First-principles data

GaAl4Sb2N3 [C2] by rSCAN (remark: doubtful: it includes the strain energy of another functional's geometry) -> E_form -0.58 eV/atom
Cr3Si-type V3Pt by revTPSS -> density of states N(E) averaged over approximately E_F ± 0.2 eV 1.435 states/eV per atom